Calculated properties

r2SCAN + T-matrix and Boltzmann transport gives W substituting for B (W_B) in cubic boron monophosphide (defect density 1e20 cm-3, +1 charge state, 2 unpaired spins, electron-phonon scattering not included) (remark: this method missed its lab check on dopants that give free carriers; leaves out scattering by the defect's spin or reorientation) a 200 K lattice thermal conductivity of 140 W/(m·K), a 400 K lattice thermal conductivity of 89.1 W/(m·K) and a 600 K lattice thermal conductivity of 70.0 W/(m·K).
HSE06 (partly with r2SCAN force constants) + T-matrix and Boltzmann transport predicts that O substituting for C (O_C) in 4H-carborundum (4H, hex. C site, net charge +2, 1E+20 defects/cc, excl. free-carrier scattering, orientation avg.) (remark: the same calculation in r2SCAN missed its lab check on dopants that give free carriers; the defect's scattering is probably a little low) has a 200 K lattice thermal conductivity of 458 W/(m·K), a 400 K lattice thermal conductivity of 185 W/(m·K) and a 600 K lattice thermal conductivity of 121 W/(m·K).
r2SCAN + T-matrix and Boltzmann transport predicts that Mg on In's site in zinc-blende InP [F-43m] (charge -1, no free-carrier scattering, 1e20 defects/cm³) (remark: this method missed its lab check on dopants that give free carriers; the defect's scattering is probably a little low; the change in the bonds probably reaches beyond the atoms calculated) has a 200 K lattice thermal conductivity of 44.9 W/(m·K), a 400 K lattice thermal conductivity of 24.9 W/(m·K) and a 600 K lattice thermal conductivity of 16.6 W/(m·K).
r2SCAN + T-matrix and Boltzmann transport gives N on O's site in MgO [Fm-3m] (neutral, 1 unpaired electron, 1e20 defects/cm³) (remark: this method missed its lab check; leaves out scattering by the defect's spin or reorientation; the change in the bonds probably reaches beyond the atoms calculated) a 200 K lattice thermal conductivity of 65.5 W/(m·K), a 400 K lattice thermal conductivity of 33.2 W/(m·K) and a 600 K lattice thermal conductivity of 21.6 W/(m·K).
r2SCAN + T-matrix and Boltzmann transport gives a substitutional In impurity (In_C) in diamond (carbon) (q = -1, defect density 1×10²⁰ cm⁻³, without phonon-carrier scattering) (remark: this method missed its lab check on dopants that give free carriers) a 200 K lattice thermal conductivity of 631 W/(m·K), a 400 K lattice thermal conductivity of 433 W/(m·K) and a 600 K lattice thermal conductivity of 393 W/(m·K).
r2SCAN + T-matrix and Boltzmann transport predicts that a F interstitial (Fᵢ) in alpha-aluminum(III) oxide (-1 charge state, 1 × 10²⁰ defects per cm³, excluding scattering by free carriers, isotropic average) (remark: this method missed its lab check on dopants that give free carriers; the defect's scattering is probably a little low) has a 200 K lattice thermal conductivity of 57.6 W/(m·K), a 400 K lattice thermal conductivity of 23.7 W/(m·K) and a 600 K lattice thermal conductivity of 15.7 W/(m·K).
r2SCAN + T-matrix and Boltzmann transport predicts that In substituting for Al (In_Al) in AlN (aluminium nitride) (isotropic average, with 1e20 neutral defects per cm³) (remark: this method missed its lab check) has a 200 K lattice thermal conductivity of 190 W/(m·K), a 400 K lattice thermal conductivity of 111 W/(m·K) and a 600 K lattice thermal conductivity of 79.1 W/(m·K).
r2SCAN + T-matrix and Boltzmann transport predicts that N substituting for O (N_O) in ZnInGaO₄ (IGZO) [R3m] (ordered configuration, O site (3 Ga, 1 Zn neighbors), charge state q = 0, 1 unpaired e⁻, n_def = 1 × 10²⁰ cm⁻³, isotropic average) (remark: this method missed its lab check; leaves out scattering by the defect's spin or reorientation; the real, disordered material conducts heat much less well) has a 200 K lattice thermal conductivity of 42.2 W/(m·K), a 400 K lattice thermal conductivity of 17.0 W/(m·K) and a 600 K lattice thermal conductivity of 10.7 W/(m·K).
HSE06 (partly with r2SCAN force constants) + T-matrix and Boltzmann transport gives W substituting for Si (W_Si) in zincblende Ge₀.₅Si₀.₅ [F4̄3m] (ordered supercell, q = 0, 2 unpaired spins, defect density 1e20 cm⁻³) (remark: the same calculation in r2SCAN missed its lab check; leaves out scattering by the defect's spin or reorientation; from a small supercell, whose images affect the defect strongly; the real, disordered material conducts heat much less well) a 200 K lattice thermal conductivity of 50.2 W/(m·K), a 400 K lattice thermal conductivity of 30.9 W/(m·K) and a 600 K lattice thermal conductivity of 23.9 W/(m·K).
r2SCAN + T-matrix and Boltzmann transport predicts that Sb on Be's site in wurtzite BeO [P63mc] (charge +1, no free-carrier scattering, 1e20 defects/cm³, averaged over directions) (remark: this method missed its lab check on dopants that give free carriers; the defect's scattering is probably a little low) has a 200 K lattice thermal conductivity of 109 W/(m·K), a 400 K lattice thermal conductivity of 96.1 W/(m·K) and a 600 K lattice thermal conductivity of 75.4 W/(m·K).
PBEsol (partly with r2SCAN force constants) + T-matrix and Boltzmann transport predicts that a substitutional Ir impurity (Ir_Si) in Si (elemental silicon) (q = +1, defect density 1×10²⁰ cm⁻³, without phonon-carrier scattering) (remark: the same calculation in r2SCAN missed its lab check on dopants that give free carriers; from a small supercell, whose images affect the defect strongly) has a 200 K lattice thermal conductivity of 65.1 W/(m·K), a 400 K lattice thermal conductivity of 39.9 W/(m·K) and a 600 K lattice thermal conductivity of 29.2 W/(m·K).
r2SCAN + T-matrix and Boltzmann transport gives Y substituting for Sn (Y_Sn) in cassiterite (tin(IV) oxide) (-1 charge state, 1 × 10²⁰ defects per cm³, excluding scattering by free carriers, isotropic average) (remark: this method missed its lab check on dopants that give free carriers; the defect's scattering is probably a little low) a 200 K lattice thermal conductivity of 62.8 W/(m·K), a 400 K lattice thermal conductivity of 29.3 W/(m·K) and a 600 K lattice thermal conductivity of 19.1 W/(m·K).